bare NiSi(010), in the setting Pnma, whose b is the shortest axis, N atom (in C2H6N; bonded to 2 C, and to Si and Ni of the surface) of reacted Ta(NMe2)5 (split into C8H24N4Ta (on Ni and Si) and C2H6N (on Ni and Si)), coverage 0.44 per nm² | r2SCAN ΔSCF on r2SCAN+rVV10 geometries (remark: not checked against measurements; the thin slab distorts; the surface is metastable, as it has a lower form; other products may be lower) | core-level N 1s binding-energy shift (relative to N bonded to 2 C and Ta in gaseous Ta(NMe2)5, a mean over 5 such atoms, after adding the adsorbate-free surface's work function): 0.74 eV | initial-state part of the N 1s shift (relative to N bonded to 2 C and Ta in gaseous Ta(NMe2)5, a mean over 5 such atoms, after adding the adsorbate-free surface's work function): 2.77 eV | final-state (screening) part of the N 1s shift (relative to N bonded to 2 C and Ta in gaseous Ta(NMe2)5, a mean over 5 such atoms, after adding the adsorbate-free surface's work function): -2.03 eV
hydroxylated monoclinic HfO2 (-111) facet with 2.3 terminal OH and 2.3 μ-OH groups per nm², N atom (in C6H18N3Sn; bonded to 2 C and Sn) of the adsorbed product of the step O-H* + Sn(NMe2)4 → O-Sn(NMe2)3* + HNMe2, adsorbed at a surface density of 0.76 × 10¹⁴ per cm² | HSE06 ΔSCF on r2SCAN+rVV10 geometries (remark: not checked against measurements; the product may have lower forms) | nitrogen 1s binding energy minus that of nitrogen bonded to 2 carbon atoms and one tin atom in gaseous Sn(NMe2)4: -0.43 eV
Si(100)-(2×1) with two F atoms per dimer, one at each end, N atom (bonded to 3 Si of the surface) of reacted NF3 (split into N (on Si) and 3 × F (on Si)), adsorbed at a surface density of 0.85 × 10¹⁴ per cm² | r2SCAN ΔSCF on r2SCAN+rVV10 geometries (remark: not checked against measurements; other products may be lower) | shift in N 1s core ionisation energy relative to nitrogen attached to 3 F in NF3 gas: -10.18 eV | initial-state part of BE(N 1s) − BE(1s of N bonded to 3 F in NF3 gas): -6.05 eV | N 1s BE shift due to final-state effects, referenced to N with 3 bonded F neighbors in NF3 vapor: -4.13 eV
TiN(001)/a-Al2O3/TiN(001) stack with 5.2 extra O atoms per nm², N atom (bonded to 6 Ti at 2.11 to 2.27 Å; bonded to the added Ti; in the electrode's outer plane) at Ti on Al's site (2.2 Å into the amorphous Al2O3 from the electrode's outer plane) in a stack | r2SCAN ΔSCF (remark: atoms' shifts narrowly missed their lab check; one small model of the interface; the stack has a lower, rebuilt form) | N 1s binding energy shift with respect to the same atom without the defect: 0.26 eV
Si3N4-on-silicon system with (001) substrate orientation, N atom (bonded to 3 Si at 1.74 to 1.79 Å; 2.7 Å from the defect's centre; 0.4 Å into the Si from the interface) at an N vacancy with added 2 F (charge 0; spin moment 1 μB; at the interface) in a stack | r2SCAN ΔSCF on HSE06 geometries (remark: atoms' shifts narrowly missed their lab check; one small model of the interface; the mean of any spin-split line; includes this model's interface dipole) | N 1s binding energy shift relative to the average inside the defect-free amorphous Si3N4: -0.30 eV
clean amorphous InGaZnO4, N atom (in C2H6N; bonded to 2 C, and to Ga and In of the surface) of the adsorbed product of the step Hf(NMe2)3* → Hf(NMe2)2* + NMe2* (earlier: Hf(NMe2)4 dissociates at its bond to NMe2), adsorbed at a surface density of 0.86 × 10¹⁴ per cm² | PBEsol ΔSCF on r2SCAN+rVV10 geometries (remark: not checked against measurements; one small patch, and a learned potential made the glass; the product may have lower forms) | core-level shift (CLS) of N 1s referenced to the N atom with 2 C and one Hf as nearest neighbors in an isolated Hf(NMe2)4 molecule: 1.90 eV
gallium mononitride (GaN), lithium-zinc pair (Li_i–Zn_Ga), charge 0, atom: N with 1 Li at 1.93 Å, 3 Ga at 1.93 to 1.95 Å and 1 Zn at 2.11 Å, 1.9 Å from the defect | r2SCAN ΔSCF (remark: such values missed their lab check) | N 1s core-level binding energy shift from the defect-free crystal: -0.26 eV | initial-state contribution to the N 1s core-level shift relative to the perfect crystal: -0.23 eV | final-state term of the N 1s CLS (referenced to the defect-free bulk): -0.03 eV
Si3N4/Al0.25Ga0.75N structure with polar interfaces, N atom (bonded to 1 H at 1.02 Å, 1 Si at 1.71 Å and 1 Ga at 1.89 Å; 3.9 Å from the defect's centre; 1.2 Å into the amorphous Si3N4 from the interface at the metal face (0001) of Al0.25Ga0.75N) at interstitial H (charge -1; 0.9 Å into the amorphous Si3N4 from the interface at the metal face (0001) of Al0.25Ga0.75N) in a stack | PBEsol ΔSCF on HSE06 geometries (remark: atoms' shifts narrowly missed their lab check; one small model of the interface; a bond of the stack has broken) | N 1s binding energy shift with respect to the same atom without the defect: -2.71 eV | initial-state part of the defect-induced N 1s BE shift (same atom, with vs. without the defect): -2.98 eV | ΔE_B^final(N 1s), screening term only, vs. the same atom without the defect: 0.27 eV
clean W(110) surface, N atom (bonded to 2 C and Hf) of intact adsorbed Hf(NEtMe)4, adsorbed at a surface density of 0.67 × 10¹⁴ per cm² | r2SCAN ΔSCF on r2SCAN+rVV10 geometries (remark: not checked against measurements; the hole is probably overscreened in this small cell; a charge-transfer final state, so the main line may lie higher) | core-level N 1s binding-energy shift (relative to N bonded to 2 C and Hf in gaseous Hf(NEtMe)4, after adding the adsorbate-free surface's work function): 0.25 eV | final-state (screening) part of the N 1s shift (relative to N bonded to 2 C and Hf in gaseous Hf(NEtMe)4, after adding the adsorbate-free surface's work function): -1.52 eV
β-Si3N4 (0001) surface without adsorbates, N atom (bonded to 2 C and Zr) of intact adsorbed Zr(NMe2)4, adsorbed at a surface density of 0.67 × 10¹⁴ per cm² | HSE06 ΔSCF on r2SCAN+rVV10 geometries (remark: not checked against measurements; the surface is metastable, as it has a lower form; partly dissociated, with a bond stretched by over 18%) | core-level shift (CLS) of N 1s relative to N with 2 C and one Zr as bonded neighbours in the isolated Zr(NMe2)4 molecule: 0.53 eV
SiO2/Al0.25Ga0.75N structure with polar interfaces, N atom (bonded to 2 Al at 1.80 Å and 1 Ga at 1.85 Å; 0.0 Å from the defect's centre; 1.1 Å into the Al0.25Ga0.75N from the interface at the N face (000-1) of Al0.25Ga0.75N) at an N dangling bond (backed by two Al and one Ga) (charge -1; 1.1 Å into the Al0.25Ga0.75N from the interface at the N face (000-1) of Al0.25Ga0.75N) in a stack | HSE06 ΔSCF (remark: atoms' shifts narrowly missed their lab check; one small model of the interface) | N 1s CLS vs. the mean BE in the defect-free Al0.25Ga0.75N interior: -2.07 eV
amorphous Ta2O5 with 4.7 OH per nm², N atom (in C8H20N2OTa; bonded to C and Ta) of the adsorbed product of the step O-Ta(NtBu)(NEt2)2* + H2O → O-Ta(NtBu)(NEt2)(OH)* + HNEt2 (earlier: Ta(NtBu)(NEt2)3 binds at O-H and loses NEt2 as HNEt2), coverage 0.79 per nm² | PBEsol ΔSCF on r2SCAN+rVV10 geometries (remark: not checked against measurements; one small patch, and a learned potential made the glass; the surface is metastable, as it has a lower form; the product may have lower forms) | core-level N 1s binding-energy shift (relative to N bonded to C and Ta in gaseous Ta(NtBu)(NEt2)3): 0.00 eV
a-Al2O3 (7.2 OH/nm²), N atom (in C11H24N3Zr; bonded to 2 C and Zr; accepting an H bond from O; one of 2 alike) of reacted ZrCp(NMe2)3 (turned into C11H24N3Zr (with H from the slab, on O)), adsorbed at a surface density of 0.45 × 10¹⁴ per cm² | PBEsol ΔSCF on r2SCAN+rVV10 geometries (remark: not checked against measurements; one small patch, and a learned potential made the glass; the surface is metastable, as it has a lower form; other products may be lower) | N 1s core-level shift (CLS) vs. gas-phase CpZr(NMe2)3 N bonded to 2 C and Zr, mean of 3 alike atoms: 0.11 eV
pristine (001) facet of C54-type TiSi2, N atom (bonded to 2 C, and to Ti of the surface; one of 2 alike) of intact adsorbed Sn(NMe2)4, adsorbed at a surface density of 0.64 × 10¹⁴ per cm² | r2SCAN ΔSCF on r2SCAN+rVV10 geometries (remark: not checked against measurements; the thin slab distorts; the surface is metastable, as it has a lower form; partly dissociated, with a bond stretched by over 18%; at best metastable, as a reacted form is lower) | N 1s BE shift vs. N bonded to 2 C and Sn in Sn(NMe2)4(g) (WF of adsorbate-free surface added): -1.63 eV | N 1s initial-state CLS (vs. N bonded to 2 C and Sn in gas-phase TDMASn, adsorbate-free surface work function added): 0.71 eV | final-state (screening) part of the N 1s shift (relative to N bonded to 2 C and Sn in gaseous Sn(NMe2)4, after adding the adsorbate-free surface's work function): -2.34 eV
clean Cu(111) surface, N atom (in H3N2; bonded to H and N, and to 2 Cu of the surface) of the adsorbed product of the step N2H4 → NHNH2* + H* (N2H4 dissociates at a bond to H), adsorbed at a surface density of 1.14 × 10¹⁴ per cm² | PBEsol ΔSCF on r2SCAN+rVV10 geometries (remark: not checked against measurements; the product may have lower forms) | N 1s CLS (reference: N bonded to 2 H and N in N2H4 gas, adsorbate-free surface WF added): -2.31 eV
clean Ag(111) surface, N atom (in H3N2; bonded to 2 H and N, and to Ag of the surface) of the adsorbed product of the step N2H4 → NHNH2* + H* (N2H4 dissociates at a bond to H), adsorbed at a surface density of 0.87 × 10¹⁴ per cm² | PBEsol ΔSCF on r2SCAN+rVV10 geometries (remark: not checked against measurements; the product may have lower forms) | N 1s CLS (reference: N bonded to 2 H and N in N2H4 gas, adsorbate-free surface WF added): -1.51 eV
bare Rh(111), N atom (bonded to 2 C and Zr, and to Rh of the surface; one of 3 alike) of intact adsorbed ZrCp(NMe2)3, coverage 1.01 per nm² | RPBE ΔSCF on r2SCAN+rVV10 geometries (remark: not checked against measurements) | core-level N 1s binding-energy shift (relative to N bonded to 2 C and Zr in gaseous ZrCp(NMe2)3, a mean over 3 such atoms, after adding the adsorbate-free surface's work function): 0.96 eV
pseudomorphic Al0.25Ga0.75N on GaN(0001), N atom (bonded to 1 H at 1.00 Å and 3 Ga at 1.95 Å; bonded to the added H; 1.2 Å into the Al0.25Ga0.75N from the interface at the Ga face (0001) of GaN) at interstitial H (charge +1; 0.2 Å into the Al0.25Ga0.75N from the interface at the Ga face (0001) of GaN) in a stack | HSE06 ΔSCF (remark: atoms' shifts narrowly missed their lab check; one small model of the interface; the alloy is an ordered stand-in) | N 1s binding energy shift with respect to the same atom without the defect: 1.27 eV
boron nitride (BN) (space group F-43m), vacancy-magnesium pair (Va_N–Mg_B), charge 0, atom: N with 3 B at 1.50 Å and 1 Mg at 1.91 Å, 1.9 Å from the defect | PBEsol ΔSCF on r2SCAN geometries (remark: such values missed their lab check) | N 1s core-level binding energy shift from the defect-free crystal: -1.53 eV
p(2×2) asymmetric-dimer reconstruction of clean Ge(100), N atom (bonded to 2 C and Zr, and to Ge of the surface; one of 2 alike) of intact adsorbed ZrCp(NMe2)3, adsorbed at a surface density of 0.78 × 10¹⁴ per cm² | PBEsol ΔSCF on r2SCAN+rVV10 geometries (remark: not checked against measurements) | N 1s core-level shift (CLS) vs. gas-phase CpZr(NMe2)3 N bonded to 2 C and Zr, mean of 3 alike atoms: 1.19 eV
cubic yttrium(III) oxide (space group Ia-3), nitrogen-hafnium pair (N_O–Hf_Y), charge 0, on the Y site with 6 O at 2.25 to 2.33 Å, atom: N with 1 Hf at 2.03 Å and 3 Y at 2.27 to 2.35 Å, part of the defect | PBEsol ΔSCF on r2SCAN geometries (remark: such values missed their lab check) | N 1s XPS chemical shift vs. N on the O site (q = -1): 0.70 eV
bare (10-10) face of AlN, N atom (in C9H17N2Zr; bonded to 2 C and Zr, and to Al of the surface; one of 2 alike) of reacted ZrCp(NMe2)3 (split into C9H17N2Zr (on Al and N) and C2H6N (on Al)), adsorbed at a surface density of 0.59 × 10¹⁴ per cm² | PBEsol ΔSCF on r2SCAN+rVV10 geometries (remark: not checked against measurements; other products may be lower) | N 1s core-level shift (CLS) vs. gas-phase CpZr(NMe2)3 N bonded to 2 C and Zr, mean of 3 alike atoms: 0.84 eV
Al2O3 on GaN(0001), N atom (bonded to 4 Ga at 1.90 to 2.00 Å; 2.5 Å from the defect's centre; 1.6 Å into the GaN from the interface at the Ga face (0001) of GaN) at interstitial H (charge -1; 0.1 Å into the amorphous Al2O3 from the interface at the Ga face (0001) of GaN) in a stack | r2SCAN ΔSCF on HSE06 geometries (remark: atoms' shifts narrowly missed their lab check; one small model of the interface; the glass has partly ordered) | N 1s binding energy shift with respect to the same atom without the defect: -0.95 eV
monoclinic ZrO2(-111) hydroxylated to 4.5 bridged OH groups/nm², N atom (in C16H41HfN4; bonded to 2 C and Hf; N-C 1.45 to 1.46 Å, N-Hf 2.06 Å; one of 2 alike) of reacted Hf(NEt2)4 (turned into C16H41HfN4 (with H from the slab, on O)), adsorbed at a surface density of 0.56 × 10¹⁴ per cm² | r2SCAN ΔSCF on r2SCAN+rVV10 geometries (remark: not checked against measurements; other products may be lower) | ΔE_B(N 1s) vs. N bonded to 2 C and Hf in gas-phase Hf[N(C2H5)2]4: -0.66 eV | initial-state part of the N 1s shift (relative to N bonded to 2 C and Hf in gaseous Hf(NEt2)4): 0.12 eV | final-state (screening) part of the N 1s shift (relative to N bonded to 2 C and Hf in gaseous Hf(NEt2)4): -0.78 eV
bare Ta(110), N atom (in NH2; bonded to 2 H, and to 3 Ta of the surface) of the adsorbed product of the step NH3 → NH2* + H* (NH3 dissociates at a bond to H), coverage 0.81 per nm² | PBEsol ΔSCF on r2SCAN+rVV10 geometries (remark: not checked against measurements; the product may have lower forms) | E_B(N 1s) + Φ(adsorbate-free surface) − E_B(N 1s of N bonded to 3 H in gas-phase NH3): -1.99 eV
SiO2/Si3N4, N atom (bonded to 3 Si at 1.67 to 1.79 Å; 3.3 Å from the defect's centre; 4.1 Å into the amorphous Si3N4 from the interface) at a Si dangling bond (backed by three N) with B in place of the Si (charge 0; 6.6 Å into the amorphous Si3N4 from the interface) in a stack | r2SCAN ΔSCF on HSE06 geometries (remark: atoms' shifts narrowly missed their lab check; one small model of the interface) | N 1s binding energy shift with respect to the same atom without the defect: -0.03 eV
α-cristobalite SiO2(101) surface with 4.9 single silanol groups per nm², N atom (in C2H7Cl2HfN2; bonded to H, N and Hf) of the adsorbed product of the step O-HfCl3* + Me2NNH2 → O-HfCl2(NHNMe2)* + HCl (earlier: HfCl4 binds at O-H and loses Cl as HCl), adsorbed at a surface density of 0.61 × 10¹⁴ per cm² | PBEsol ΔSCF on r2SCAN+rVV10 geometries (remark: not checked against measurements; the product may have lower forms) | core-level N 1s binding-energy shift (relative to N bonded to 2 H and N in gaseous Me2NNH2): -1.39 eV
Si4O5N2-on-silicon system with (001) substrate orientation, N atom (bonded to 2 Si at 1.61 Å with an angle of 157°; 3.7 Å from the defect's centre; 1.7 Å into the amorphous Si4O5N2 from the interface) at an N vacancy (charge -1; 1.6 Å into the amorphous Si4O5N2 from the interface) in a stack | PBEsol ΔSCF on HSE06 geometries (remark: atoms' shifts narrowly missed their lab check; one small model of the interface) | N 1s binding energy shift relative to the average inside the defect-free amorphous Si4O5N2: -3.24 eV | initial-state contribution to the N 1s core-level shift relative to the mean line position inside defect-free amorphous Si4O5N2: -2.69 eV | screening contribution to the N 1s binding-energy shift with respect to the average inside the a-Si4O5N2 without the defect: -0.55 eV
Al2SiO5 on (0001)-oriented GaN, N atom (bonded to 3 Ga at 1.90 to 1.92 Å and 1 Al at 2.06 Å; 3.3 Å from the defect's centre; 1.0 Å into the GaN from the interface at the N face (000-1) of GaN) at an N dangling bond (backed by three Ga) with S in place of the N (charge 0; 0.6 Å into the GaN from the interface at the N face (000-1) of GaN) in a stack | PBEsol ΔSCF on HSE06 geometries (remark: atoms' shifts narrowly missed their lab check; one small model of the interface) | N 1s CLS vs. the mean BE in the defect-free GaN interior: -0.61 eV | initial-state component of the N 1s binding-energy shift, referenced to the average peak position inside the pristine GaN: -0.81 eV | N 1s final-state shift vs. the average peak position in the interior of the pristine GaN: 0.20 eV
clean Pd(111) surface, N atom (in C6H14NSi; bonded to 2 C and Si) of reacted SiH3(NiPr2) (split into C6H14NSi (on Pd) and 3 × H (on Pd)), adsorbed at a surface density of 0.95 × 10¹⁴ per cm² | RPBE ΔSCF on r2SCAN+rVV10 geometries (remark: not checked against measurements; other products may be lower) | ΔBE(N 1s) vs. N bonded to 2 C and Si in SiH3(NiPr2)(g) (adsorbate-free surface work function added): -0.51 eV
Al2O3 on (0001)-oriented Al0.25Ga0.75N, N atom (bonded to 2 Ga at 1.87 to 1.98 Å and 2 Al at 1.92 to 1.94 Å; 3.3 Å from the defect's centre; 4.1 Å into the Al0.25Ga0.75N from the interface at the Ga face (0001) of Al0.25Ga0.75N) at an N vacancy (charge +3; 4.0 Å into the Al0.25Ga0.75N from the interface at the Ga face (0001) of Al0.25Ga0.75N) in a stack | PBEsol ΔSCF on HSE06 geometries (remark: atoms' shifts narrowly missed their lab check; one small model of the interface; the glass has partly ordered) | N 1s binding energy shift with respect to the same atom without the defect: 1.28 eV | initial-state part of the defect-induced N 1s BE shift (same atom, with vs. without the defect): 1.43 eV | ΔE_B^final(N 1s), screening term only, vs. the same atom without the defect: -0.15 eV